First-principles data

Fe1 K1 Mo2 O8 (P-3), neutral Mo monovacancy, 36-atom cell by HSE06 → mean outward displacement of first-shell atoms from the defect site -0.492 Å, max. displacement of host atoms 1.939 Å
B1 O3 Sb1, atomically thin sheet by PBEsol → conduction band minimum below the vacuum level 2.36 eV
Cd1 Pb2 Se3 (P-3m1) by vdW-DF-C09 (remark: doubtful: it includes the strain energy of another functional's geometry) → ΔE$_{f}$ -0.58 eV per atom
Ti4MnTe4 (I4/m) by MACE-MPA-0 (machine-learned potential) → incompressibility 57 GPa
Cl4 Cs2 I2 Te1 (I4/mmm) by PET-OMat-S (machine-learned potential) (remark: without LO-TO splitting) → highest phonon wavenumber at q = 0 (without LO–TO splitting) 251 cm-1
Li2BaAs2 (I4/mmm), Mg substituting for Li, 1 in 18 by HISS (remark: doubtful) → net spin magnetisation per cell 1 Bohr magnetons
Al1 Ca3 Na3 P4 (P6$_{3}$mc), Si at the P position (4-fold site), 1 in 16 by r2SCAN+rVV10 → substitution energy E$_{sub}$ 2.81 eV
Ag1 Cu8 Ni1 Pt2 (P2/m), neutral Cu monovacancy (site 5 of 5), 24-atom cell by r2SCAN+SOC → density of electronic states g(E) within roughly 0.4 eV on either side of the Fermi level 0.575 states/eV per atom
Ag3 Al6 Ga2 (R-3m), neutral Al monovacancy (next to 9 Al and 3 Ga), 44-atom cell, from the pure elements by MS-PBEl (remark: doubtful: it includes the strain energy of another functional's geometry) → formation energy E$_{f}$ 0.56 eV
Hf2 S10 Ta1 Zr2 (P-3m1), neutral S monovacancy (site 2 of 5), 45-atom cell, from the pure elements by rVV10 → formation energy E$_{f}$ 2.62 eV
Ag2 Cu3 (P4/nmm), Cd at the Ag position (13-fold site), 1 in 16 by r2SCAN → density of electronic states g(E) within roughly 0.4 eV on either side of the Fermi level 0.283 states/eV per atom
C1 Hf3 N4 Zr2 (R3m), neutral Hf monovacancy (site 3 of 3), 30-atom cell by r2SCAN → mean outward displacement of first-shell atoms from the defect site 0.135 Å, max. displacement of host atoms 0.140 Å
Ag2 Pd1 Y3 (11-20) (P-3m1), 10.0 Å film by PBEsol → density of electronic states g(E) within roughly 0.2 eV on either side of the Fermi level 0.844 states/eV per atom
F6 Ge1 Rb2 (P6$_{3}$mc), Ba at the Rb position (site 1 of 2), 1 in 8 by r2SCAN (remark: doubtful: the cell isn't fully relaxed) → substitution energy E$_{sub}$ -0.40 eV
Al1 Si5 Sr4 Zn2 (P-6m2), Ag at the Zn position, 1 in 6 by PET-MAD-S 1.6 (machine-learned potential) (remark: doubtful: the cells may differ in a second way, such as a distortion that only some of them made, so their differences needn't come from the stated change) → substitution energy E$_{sub}$ 0.40 eV
As1 In3 P2 (Pm) by PBEsol → incompressibility 63 GPa
Lu2 Te3 (001) (Fddd), 6.3 Å film by HSE06 → conduction band minimum below the vacuum level 3.38 eV
CsRbV2N4 (F-43m) by r2SCAN → ΔE$_{f}$ -0.99 eV per atom
Se6 Tl2 Zn3 (R3) by PET-OMat-S+D3(BJ) (machine-learned potential) → mean atomic volume 25.8 Å³/atom
Ba1 Ga3 Si1 (I4mm) by LDA → density of electronic states g(E) within roughly 0.4 eV on either side of the Fermi level 0.277 states/eV per atom
At2 Cl2 Cs2 Sn1 (I4/mmm), F at the Cl position, 1 in 10 by HSE06 → theoretical largest gap near E$_{F}$ 2.251 eV, theoretical gap between the highest occupied and lowest unoccupied levels 2.251 eV
C3 N1 Y8 (R-3m), neutral N-on-C antisite defect, 24-atom cell, from the pure elements by PBEsol → formation energy E$_{f}$ -2.60 eV
PdPt3Cu4 (Im-3m) by HSE12s → theoretical band gap 0.00 eV
Pt2 Rh2 Ti3 (001) (C2/m), 6.3 Å film by BLYP → vacuum work function 4.19 eV